{"formula": "AlH(CH3) on the Al-terminated (110) surface of γ-TiAl bearing 7.3 Br atoms per nm²", "case": "1.37 nm² cell", "xc": "RPBE//rev-vdW-DF2", "remark": "the same calculation in rev-vdW-DF2 missed its lab check on clean surfaces; the surface itself rearranges; the layer rearranges into a lower form than its reference; an adsorbed state may be short-lived; the layer has a lower arrangement that the search missed; may include a further rebuilding of the surface", "formation energy using bulk aluminum and the gas-phase CH4 molecule as references [eV]": 0.57, "change in adsorption energy relative to the clean surface (positive = weaker binding) [eV]": 0.55}
{"formula": "In on Si's site near the interface of pseudomorphic Si0.75Ge0.25 on Si(001)", "case": "2.1 Å into the Si0.75Ge0.25 from interface 1, at a site bonded to 4 Si, Fermi level at the VBM of Si0.75Ge0.25, against tetragonal In and Si", "xc": "hybrid DFT (HSE06)", "remark": "one site in one model; a hybrid's energy for a metal is a doubtful reference; not checked against measurements", "formation energy, charge state -1 [eV]": 1.67}
{"formula": "atomic O adsorbed on Si-terminated NbSi2(10-12) precovered with 11.7 O per nm²", "case": "1.53 nm² cell", "xc": "optB88-vdW//rev-vdW-DF2", "remark": "the same calculation in rev-vdW-DF2 missed its lab check on clean surfaces; the surface itself rearranges; the layer has a lower arrangement that the search missed; may include a further rebuilding of the surface", "energy of formation from H2O(g) and H2(g) [eV]": -1.71, "change in adsorption energy relative to the clean surface (positive = weaker binding) [eV]": -0.09}
{"formula": "interstitial oxygen in amorphous indium gallium zinc oxide (In:Ga:Zn = 2:1:2)", "case": "mean over 3 sites with 2 In + 1 Ga around the defect's anion, Fermi level at the conduction band minimum, against ½O2", "xc": "hybrid DFT (HSE06)", "remark": "a learned potential made the glass; not checked against measurements, and a related check on crystals missed", "formation energy of the defect in the -2 charge state [eV]": -0.56}
{"formula": "C on Si's site near the interface of nitrided SiO2 on the polar faces of 4H-SiC", "case": "1.1 Å into the 4H-SiC from interface 2, the C face, (000-1), of 4H-SiC against nitrided SiO2, at a site bonded to 2 C + 2 N, Fermi level at the VBM of 4H-SiC, against graphite and Si", "xc": "DFT (r2SCAN)", "remark": "one site in one model; includes a wider rearrangement of the stack; its rebonding leaves an atom further out short of a bond; not converged with the cell's size; not checked against measurements", "formation energy, charge state +2 [eV]": 3.93}
{"formula": "NH on the (001) face of Al/Cu-terminated η2-CuAl in the b < c < a setting", "xc": "optB88-vdW//rev-vdW-DF2", "remark": "the same calculation in rev-vdW-DF2 missed its lab check", "energy of formation from NH3(g) and H2(g) [eV]": -0.52}
{"formula": "CH3C(CH)(CH3)NH2(ads) on W(110)", "xc": "optB88-vdW//rev-vdW-DF2", "remark": "the same calculation in rev-vdW-DF2 missed its lab check", "formation energy relative to CH4(g), NH3(g) and H2(g) [eV]": 1.31}
{"formula": "vacant N site near the boundary between Si3N4 and GaN(1-100)", "case": "2.5 Å into the amorphous Si3N4 from interface 2, at a site bonded to 3 Si, Fermi level at the VBM of GaN, against N2 molecules", "xc": "DFT (r2SCAN)", "remark": "one site in one model; not converged with the cell's size; not checked against measurements", "formation energy, charge state +3 [eV]": -1.16}
{"formula": "oxygen interstitial close to the amorphous Al2O3/amorphous In3GaZn2O8 interface", "case": "2.5 Å into the amorphous In3GaZn2O8 from interface 2, bonded to 1 Ga + 2 In + 1 Zn at charge +1, bonded to 3 In + 1 Zn at charge -2, Fermi level at the VBM of amorphous In3GaZn2O8, against O2 molecules", "xc": "hybrid DFT (HSE06)", "remark": "one site in one model; the defect moves or rebonds away from this site; not checked against measurements", "formation energy, charge state +1 [eV]": 0.23}
{"formula": "interstitial H near the interface of amorphous La2O3 on amorphous HfO2", "case": "1.2 Å into the amorphous La2O3 from interface 1, bonded to 1 O at charge +1, bonded to 3 La at charge -1, Fermi level at the VBM of amorphous La2O3, against H2 molecules", "xc": "HISS", "remark": "one site in one model; not converged with the cell's size; not checked against measurements", "formation energy, charge state -1 [eV]": 3.27}
{"formula": "V_O close to the interface of SiO2 with unstrained Si0.25Ge0.75(001)", "case": "0.5 Å into the amorphous SiO2 from interface 2, at a site bonded to 2 Si, Fermi level at the VBM of Si0.25Ge0.75, against O2 molecules", "xc": "hybrid DFT (HSE06)", "remark": "one site in one model; not checked against measurements", "formation energy, charge state 0 [eV]": 4.91}
{"formula": "vacant O site in amorphous In–Ga–Sn oxide (In:Ga:Sn = 4:1:1)", "case": "mean over sites, Fermi level at the conduction band minimum, against ½O2", "xc": "hybrid DFT (HSE06)", "remark": "a learned potential made the glass; not checked against measurements; some of its traps are shallow in r2SCAN, and may ionise in a larger cell", "formation energy of the defect in the 0 charge state [eV]": 3.36}
{"formula": "atomic N on Cl-precovered Ru(0001) (5.9 Cl/nm²)", "case": "1.02 nm² cell", "xc": "r²SCAN+rVV10//rev-vdW-DF2", "remark": "the same calculation in rev-vdW-DF2 missed its lab check on clean surfaces", "energy of formation from NH3(g) and H2(g) [eV]": 0.24, "change in adsorption energy relative to the clean surface (positive = weaker binding) [eV]": 0.62}
{"formula": "Si vacancy near the SiO2/Si(111) interface", "case": "1.5 Å into the Si from interface 2, at a site bonded to 4 Si, Fermi level at the VBM of Si, against Si", "xc": "hybrid DFT (HSE06)", "remark": "one site in one model; the defect moves or rebonds away from this site; not checked against measurements", "formation energy, charge state +2 [eV]": 3.93, "formation energy, charge state +1 [eV]": 3.57}
{"formula": "V_As near the Al0.25Ga0.75As/GaAs(001) interface, with the Al0.25Ga0.75As pseudomorphic", "case": "7.8 Å into the Al0.25Ga0.75As from interface 2, at a site bonded to 1 Al + 3 Ga, Fermi level at the VBM of GaAs, against grey As", "xc": "DFT (r2SCAN)", "remark": "one site in one model; not checked against measurements", "formation energy, charge state +3 [eV]": 4.13, "formation energy, charge state +2 [eV]": 3.90, "formation energy, charge state +1 [eV]": 3.43, "formation energy, charge state 0 [eV]": 3.83, "formation energy, charge state -1 [eV]": 4.24}
{"formula": "CH3O adsorbed on Rh(111) precovered with 2.5 Me-amd per nm²", "case": "1.57 nm² cell, Me-amd: N,N'-dimethylacetamidinate", "xc": "optB88-vdW//rev-vdW-DF2", "remark": "the same calculation in rev-vdW-DF2 missed its lab check on clean surfaces", "formation energy relative to CH4(g), H2O(g) and H2(g) [eV]": 0.80}